{"compound": "α-quartz silicon(IV) oxide", "space_group": "P3_221", "system": "nearest-neighbor K_i–Mg_Si pair, charge 0, spin 1/2, about C1 symmetry", "method": "HSE06", "remark": "HSE06, which gave the structure, may spread the hole too far", "net spin on all the K atoms [electrons]": 0.01, "net spin on all the Mg atoms [electrons]": -0.01, "net spin on all the O atoms [electrons]": 1.00, "net spin on all the Si atoms [electrons]": 0.00}